First-principles data

According to SevenNet-l3i5 (machine-learned potential), triclinic ordered Al₀.₃₇₅Ga₀.₆₂₅Te₀.₂₅Se₀.₂₅S₀.₅ [P1, No. 1] has a V/N of 27.1 Å³/atom.
According to DFT (LDA), the (101̄0) 4H-silicon carbide surface [P6₃mc, No. 186] (8.0 Å layer with hydrogen surface passivation) has an ionization energy of 4.98 eV.
At the DFT-r2SCAN level, Pt substituting for Au in β-Ti3Au [Pm-3n] (1 in 8) shows a lattice parameter along the a axis of 5.081 angstrom, a mean distance between the dopant and its 12 nearest neighbours of 2.813 angstrom and a relative change in mean atomic volume of -0.418 %.
According to DFT-r2SCAN, the (010) orthorhombic Ru₂Pt surface [Immm, No. 71] (t_film = 7.6 Å) has an E_vac − EF of 4.98 eV.
According to PET-OMat-S (machine-learned potential), trigonal ordered Sn₀.₅Ge₀.₂₅Si₀.₂₅ [P3m1, No. 156] has a V/N of 29.0 Å³/atom.
At the rSCAN level, the (110) surface of zinc-blende SiGe [F-43m] (21.8 Å film, hydrogen-capped) (remark: doubtful: it includes the strain energy of another functional's geometry) shows a γ (relative to bulk and molecular H₂) of 0.215 J m⁻².
At the PET-OMAD-S (machine-learned potential) level, the (101̄0) trigonal Mg₂SnZn₃S₃Se₃ surface [P31m, No. 157] (t_film = 6.0 Å) shows a specific surface energy of 0.36 J m⁻².
According to rev-vdW-DF2, a Br substitutional on Se (next to 3 Ta) in trigonal TaWSe₂Te₂ [P3m1, No. 156] (1-in-8 doping, with +2% equibiaxial strain parallel to (0001)) has a DOS within ~0.4 eV of EF of 0.278 states/eV per atom.
At the revPBE level, the (0001) hexagonal ScHf₃ surface [P6₃/mmc, No. 194] (t_film = 7.6 Å) (remark: doubtful: it includes the strain energy of another functional's geometry) shows a specific surface energy of 1.65 J m⁻².
At the PBE+D3(BJ) level, a two-dimensional crystal of monoclinic BiSb₃Se₃Te₃ [Cm, No. 8] (1 layer thick) (remark: doubtful) shows an electron affinity χ of 4.69 eV.
According to DFT-PBEsol, a (101̄0)-cut slab of GeTe (germanium telluride) (thickness ≈ 7 Å, Se substituted for the outermost Te) has an average distance from each atom to its closest neighbor of 2.737 angstrom, a vertical height h between the lowest and highest atoms of 5.434 angstrom and a dNN between a substituted site and the rest of the film of 2.729 angstrom.
At the DFT-PBEsol level, the (110) orthorhombic Mo₂Pt₃Pd surface [Pmm2, No. 25] (t_film = 4.5 Å) shows a calculated electronic band gap of 0.00 eV.
According to DFT-r2SCAN, the (010) monoclinic Pd₂Au₃Ag surface [C2/m, No. 12] (t_film = 12.8 Å) (remark: doubtful) has a DOS within ~0.2 eV of EF of 0.365 states/eV per atom.
At the BLYP level, a Sb substitutional on Si in cubic ordered Sn₀.₃₇₅Si₀.₁₂₅Ge₀.₅ [P4̄3m, No. 215] (site fraction 1/4) (remark: doubtful) shows a DOS within ~0.4 eV of EF of 0.132 states/eV per atom.
According to revPBE, monoclinic TaNb₂W₃C₅ [Cm, No. 8] (remark: doubtful: it includes the strain energy of another functional's geometry) has a formation energy of -0.29 eV/atom.
According to PET-MAD-S 1.6+D3(BJ) (machine-learned potential), a sheet of Janus SnSSe [P3m1] (1 layer) has an energy of cleavage of 0.30 J m⁻².